Computed values

Task: estimate the DD-PBE0 on HSE06 geometries result for the N–Ga complex (N_i–Ga_Al) in w-AlN (charge +2, spin 1/2, about C1 symmetry, nucleus: Al with 4 N at 1.83 to 1.95 Å, 2.79 Å from the atom with the most spin).
Answer: quadrupole coupling eQVzz/h of ²⁷Al 18.3 MHz and net spin on the atom (in its Voronoi cell) 0.034 electrons

Q: What does r2SCAN on HSE06 geometries give for the F–Ca complex (FO–CaAl) in corundum (Al2O3) (charge +2, spin 1, about C1 symmetry, nucleus: Al with 6 O at 1.80 to 2.04 Å, 6.44 Å from the atom with the most spin)?
A: The quadrupole coupling eQVzz/h of ²⁷Al is 5.24 MHz and the net spin on the atom (in its Voronoi cell) is -0.006 electrons.